| Crystal | Space group | System | Method | Remark | Substitution energy E_sub [eV] |
|---|---|---|---|---|---|
| La2AgAl7 | P-4m2, #115 | Ge at the Al position (GeAl) (site 2 of 5), 1 of 28 replaced | HSE06 | - | 0.39 |
| Sn3Ge3Si4 | Cm, #8 | As at the Ge position (AsGe) (next to 1 Ge, 1 Si and 2 Sn), 1 of 9 replaced | HSE06 | doubtful: it includes the strain energy of another functional's geometry | 0.56 |
| CaZnHf2N4 | Cmcm, #63 | Lu at the Ca position (LuCa), 1 of 4 replaced | PBEsol | - | -0.58 |
| Ti3InAl2 | P4/mmm | Nb substituting for Ti (next to 8 Al and 4 Ti), 1 in 12 | PBEsol | - | 0.15 |
| Al7P2AsSb4 | R3m, #160 | Si at the Sb position (SiSb) (site 1 of 4), 1 of 16 replaced | N12 | doubtful: it includes the strain energy of another functional's geometry | 0.72 |
| In2S (diindium sulfide) | R-3m, #166 | Pb at the In position (PbIn) (3-fold site), 1 of 16 replaced | optB88-vdW | doubtful: it includes the strain energy of another functional's geometry | 0.25 |
| BaLa2ZnO5 | I4/mcm | Cd substituting for Zn, 1 in 4 | r²SCAN | - | 1.61 |
| GeSi5C5Sn | P3, #143 | Al at the Si position (AlSi) (site 1 of 3), 1 of 15 replaced | r²SCAN | - | 0.99 |
| Bi2S2Se | - | I at the Se position (ISe) in a sheet, 1 of 7 replaced | HSE06 | doubtful: it includes the strain energy of another functional's geometry | 1.10 |
| MgScNiCu | F-43m, #216 | Zr at the Sc position (ZrSc), 1 of 8 replaced | HSE06 | - | 0.20 |
| MoNi5 | F-43m, #216 | W at the Mo position (WMo), 1 of 4 replaced | r²SCAN | - | -0.10 |
| Pt2PdAu9 | P4/mmm, #123 | Zn at the Au position (ZnAu) (site 2 of 4), 1 of 18 replaced | AM05 | doubtful: it includes the strain energy of another functional's geometry | -1.10 |
| ZrReSe4 | - | In substituting for Re in a sheet, 1 in 6 | HSE06 | doubtful: it includes the strain energy of another functional's geometry | -0.03 |
| Ba2SbTe5 | I4mm, #107 | Sn at the Sb position (SnSb), 1 of 4 replaced | PET-OMat-S (machine-learned potential) | - | -0.29 |
| CdHgZn2S4 | P-42m | Au substituting for Zn, 1 in 8 | r²SCAN | - | 2.89 |
| KTlTe2 | I4/mcm, #140 | In at the Tl position (InTl), 1 of 8 replaced | PBEsol | doubtful: it includes the strain energy of another functional's geometry | -0.70 |
| Na2CdGeSe4 | I-4 | Sb substituting for Ge, 1 in 4 | r2SCAN+D3(BJ) | doubtful: it includes the strain energy of another functional's geometry | 1.28 |
| NbRu2Al | Fm-3m | Pb substituting for Nb, 1 in 8 | r²SCAN | - | 3.04 |
| NaZr2VF11 | C2/m, #12 | S at the F position (S_F) (site 4 of 5), 1 of 22 replaced | r²SCAN | - | 4.26 |
| CoPtPdCu | P4mm, #99 | Fe at the Cu position (FeCu), 1 of 8 replaced | r2SCAN+rVV10 | doubtful: it includes the strain energy of another functional's geometry | -0.26 |
| SnZnSeTe | Cm, #8 | Sb at the Se position (SbSe), 1 of 9 replaced | SG4 | doubtful: it includes the strain energy of another functional's geometry | 1.23 |
| A15 V3Au | - | Mg at the Au position (Mg_Au), 1 of 8 replaced | PBEsol | - | 1.66 |
| α-technetium(III) chloride | - | Ru at the Tc position (RuTc), 1 of 6 replaced | HSE06+D3(BJ) | doubtful: it includes the strain energy of another functional's geometry | 0.22 |
| Ag6Zn6Sn | C2/m, #12 | Cd at the Ag position (CdAg) (site 3 of 3), 1 of 12 replaced | LDA | doubtful: it includes the strain energy of another functional's geometry | 0.14 |
| FeAl6 | Cmcm, #63 | Zr at the Al position (ZrAl) (site 2 of 3), 1 of 24 replaced | AM05 | doubtful: it includes the strain energy of another functional's geometry | -0.37 |
| CsKZnSn | Amm2, #38 | Ba at the K position (BaK), 1 of 8 replaced | PBEsol | doubtful | -0.35 |
| α-AgGaO2 | R-3m | V substituting for Ag, 1 in 7 | r²SCAN | - | -0.05 |
| RbKAuSb | Amm2, #38 | Te at the Sb position (TeSb) (10-fold site), 1 of 8 replaced | MACE-MPA-0 (machine-learned potential) | - | -0.76 |
| Bi2InSb3Te9 | P3m1, #156 | Sn at the Bi position (SnBi) (site 1 of 2), 1 of 6 replaced | r2SCAN+D3(BJ) | - | 0.27 |
| Pd3NiGe4 | Pm, #6 | Sn at the Ge position (SnGe) (next to 2 Ge, 2 Ni and 4 Pd), 1 of 16 replaced | MACE-MPA-0 (machine-learned potential) | - | 0.12 |
| Sc2HfN3 | P-3m1, #164 | P at the N position (PN) (next to 3 Hf and 3 Sc), 1 of 12 replaced | SevenNet-l3i5 (machine-learned potential) | - | 2.76 |
| Ga2AlP3 | Pm, #6 | Cd at the Al position (CdAl) (site 1 of 2), 1 of 4 replaced | HSE06 | - | 2.44 |